Computed values

1. LaSbTe (space group P4/nmm, no. 129), (1 0 0) surface plane, 10.9 Å thick film: DFT (PBEsol) nearest-neighbor distance averaged over all atoms 3.108 angstrom, extent of the slab's atomic coordinates along the surface normal 8.970 angstrom, min. internuclear distance 3.001 angstrom
2. LaRhGe3 (space group I4mm), (100) surface, 8.9 Å film: DFT (PBE) nearest-neighbor distance averaged over all atoms 2.599 angstrom, extent of the slab's atomic coordinates along the surface normal 6.947 angstrom, min. internuclear distance 2.383 angstrom
3. InLi<sub>3</sub> (space group Fm-3m, no. 225), (1 1 0) surface plane, 9.4 Å thick film: DFT (PBE) nearest-neighbor distance averaged over all atoms 2.828 angstrom, extent of the slab's atomic coordinates along the surface normal 7.399 angstrom, min. internuclear distance 2.787 angstrom
4. GeSi<sub>3</sub>C<sub>3</sub>Sn (space group P3m1, no. 156), (11-20) surface plane, 6.8 Å thick film: DFT (PBE) nearest-neighbor distance averaged over all atoms 1.951 angstrom, extent of the slab's atomic coordinates along the surface normal 6.908 angstrom, min. internuclear distance 1.799 angstrom
5. ZrO<sub>2</sub> (zirconium dioxide), (100) thin film, thickness ~9 Å, Hf replacing the outermost Zr atoms: DFT (PBE) nearest-neighbor distance averaged over all atoms 2.058 angstrom, thickness t measured between outermost atomic centres 7.373 angstrom, substituent–host nearest-neighbor distance in the film 2.012 angstrom
6. Ga<sub>2</sub>InSbAs<sub>2</sub> (space group P3m1, no. 156), (11-20) surface plane, 10.7 Å thick film: DFT (PBE) nearest-neighbor distance averaged over all atoms 2.537 angstrom, extent of the slab's atomic coordinates along the surface normal 9.349 angstrom, min. internuclear distance 2.451 angstrom
7. CuNiO<sub>4</sub> (space group Imma, no. 74), (1 1 0) surface plane, 6.0 Å thick film: DFT (PBEsol) nearest-neighbor distance averaged over all atoms 1.813 angstrom, extent of the slab's atomic coordinates along the surface normal 4.603 angstrom, min. internuclear distance 1.770 angstrom
8. ordered Ga<sub>0.125</sub>Al<sub>0.875</sub> (space group R-3m, no. 166), (11-20) surface plane, 6.9 Å thick film: DFT-LDA nearest-neighbor distance averaged over all atoms 2.736 angstrom, extent of the slab's atomic coordinates along the surface normal 5.510 angstrom, min. internuclear distance 2.709 angstrom